La3AlC (Pm-3m), r2SCAN structure | r2SCAN + Boltzmann transport with a constant mean free path (remark: not checked against measurements) | relative resistivity change in a transverse magnetic field (orbital effect, averaged over three axes, B times mean free path of 100 T nm) 4.9 % | relative resistivity change in a transverse magnetic field (orbital effect, averaged over three axes, B times mean free path of 1000 T nm) 92 % | orbital Δρ/ρ (B ∥ I, three-axis average, Bℓ = 100 T nm) 2.6 % | orbital Δρ/ρ (B ∥ I, three-axis average, Bℓ = 1000 T nm) 22 %
Al₂Cu (I4/mcm, tetragonal), interstitial-interstitial H–N complex, θ phase structure, 96-site supercell, 4.45 Å apart, sharing no host neighbours, H beside 2 Al, N beside 4 Al | DFT (r2SCAN) | relaxation volume difference ΔΩ_rel (pair minus sum of isolated defects) 0.2 Å^3 | greatest distance moved by a host atom 0.29 Å | partial charge on hydrogen from Bader analysis -0.90 e | d_min(H-Al) 1.64 Å | partial charge on nitrogen from Bader analysis -2.41 e | d_min(N-Al) 1.89 Å
single adsorbed silver atom on a pseudomorphic silver double layer supported on W(110) | transition-state theory on RPBE with r2SCAN+rVV10's prefactor (remark: not checked against measurements; a lower route may have been missed; probably depends on the cell's size; the added element's arrangement is assumed) | single-path hopping rate in the most favourable direction at 25 °C 1.7e+10 s⁻¹ | single-path hopping rate in the most favourable direction at 100 °C 4.4e+10 s⁻¹
rutile TiO2 with 2 Al for Ti and 1 O vacancy in 16 formula units, lowest arrangement found, (101) film clamped to the lattice of RuO2, space group P1 | DD-PBE0 on r2SCAN+rVV10 geometries (remark: not checked against measurements; the rutile cell can't hold a distortion that may lower it; for one orientation of the dopants) | calculated band-gap energy 3.34 eV
(101) surface of α-cristobalite SiO₂ with 4.9 Q³ silanols/nm², band of the antisymmetric C-H stretch of CH3 bonded to C (the lower in wavenumber of 2 such; 2 modes per cell) at the reacting site after the step O-H* + Hf(MeCp)2Me(OMe) → O-Hf(MeCp)2(OMe)* + CH4, 1.6 nm² cell | r2SCAN+rVV10 (remark: the product may have lower forms) | average bond length for the stretching mode 1.093 Å | Cartesian IFC between the bonded atoms in the bond direction 29.8 eV/Å²
a-InGaZnO₄ at a low density of 5.24 g/cm³, O atom (bonded to 2 Ga and 1 Zn; 2.59 Å from the defect) at an O vacancy holding one H (charge -1; as H on metal; the missing O was bonded to 2 Ga and 1 Zn; nearest metals Ga at 1.7 Å, Ga at 1.8 Å, Zn at 3.1 Å, Zn at 3.3 Å and In at 3.4 Å) | HSE06 on r2SCAN geometries (remark: such values missed their lab check; a learned potential made the glass; metals trap two of the electrons, and in HSE06 such forms are almost never as stable as charge +1) | ¹⁷O quadrupolar coupling constant C_Q 4.97 MHz
gas-phase reaction Ga(OtBu)3 + HF → GaF(OtBu)2 + tBuOH | ωB97M(2)//ωB97M-V (remark: not checked against measurements; the saddle lies below the separated products; the reactants first form a complex; the barrier from the reactants' complex may be much higher) | enthalpy of activation, ΔH‡, at T = 298 K for a single step, with separated reactants as the zero of enthalpy -44.9 kJ mol⁻¹
polar Pca2₁ phase of Hf₀.₅Zr₀.₅O₂ with 6.25 cat.% Co and compensating vacancies on 3.12% of O sites, stress-free, one quasi-random Hf15Zr15Co2O62 cell | HSE06 on r2SCAN+rVV10 geometries (remark: not checked against measurements) | calculated band-gap energy (counting any defect levels) 4.11 eV